At the PBE+D3 level, trigonal ordered InTe0.25Se0.25S0.5 (space group No. 156) shows a calculated band gap of 0.26 eV.
According to DFT (PBEsol), MgHg2Te3 (space group I-4m2) has a cell volume per atom of 34.2 Å³/atom.
At the r2SCAN meta-GGA level, Ge2Si5C5 (space group P3m1) (at 1 GPa) shows a length of lattice vector a of 2.966 Å, a cell length c of 19.63 Å, a mass density of 3.839 g cm⁻³ and a mean nearest-neighbour distance of 1.909 Å.
At the r2SCAN meta-GGA level, trigonal ordered Hf0.5Zr0.5Mo2N3 (space group No. 149) (under biaxial strain of -0.5% in the (0001) plane) shows an out-of-plane strain ε⊥ for the (0001) orientation of 0.248 %.
At the GFN1-xTB (tight binding) level, monoclinic ordered Ge0.1875Si0.8125 (space group No. 8) (under biaxial strain of +1.6% in the (001) plane) shows a reciprocal of the direction-averaged inverse hole effective mass of 0.286 m_0, a ΔE vs. the undeformed cell of 5.030 meV/atom and a direction-averaged in-plane stress σip (positive for tension) of 2.205 GPa.
At the r2SCAN meta-GGA level, Ga5P4As (space group R3m) shows an electron effective mass of 0.31 m_0.
According to DFT (PBEsol), HfZr5N6 (space group P-6m2) (+3.6% biaxial strain in the (10-10) plane) has a calculated band gap of 0.00 eV.
At the WC level, B1 aluminum nitride shows a K0 of 259 GPa. In experiments on it, the bulk modulus is 221 GPa (rocksalt).
At the DFT (PBE) level, trigonal CdHgAsCl (space group No. 156) shows a N(E) within ~0.2 eV of EF of 0.162 states/eV per atom and a mean magnitude of the group velocity on the Fermi surface of 2.971 10⁵ m/s.
At the r2SCAN meta-GGA level, orthorhombic Sr2PdAu3Ge4 (space group No. 24) shows a N(E) within ~0.4 eV of EF of 0.376 states/eV per atom and an energy relative to the C222 ordering of 1.375 meV/atom.
At the DFT (PBE) level, rhombohedral ordered LiGa0.5Al0.5Ge (space group No. 160) (remark: doubtful: the gap is so narrow that the bands may be crossed or inverted) shows a calculated band gap of 0.06 eV.
At the r2SCAN meta-GGA level, a freestanding sheet of ordered W0.25Mo0.75S0.25Se1.75 (both in-plane lattice constants changed by +2%) (remark: doubtful) shows an E_vac − E_VBM of 5.66 eV.